First-principles data

| Crystal | Case | Theory | Mean d(Ge–O_alcohol) [Å] | avg. d(Ge–O_carboxyl) [Å] | Average germanium–hydroxide bond distance [Å] | Hydrogen-bond number NHB (donor: solute, acceptor: outer waters) | H-bond count with outer waters (solute as acceptor) |
|---|---|---|---|---|---|---|---|
| Ge(C2H2O3)(OH)3⁻ (aq) | trigonal bipyramidal, singlet, ligand bound by 1 alcohol O and 1 carboxyl O; ligand, in any protonation state: glycolate | B3LYP-D4/C-PCM with 12 explicit outer waters | 1.831 | 2.024 | 1.814 | 3 | 9 |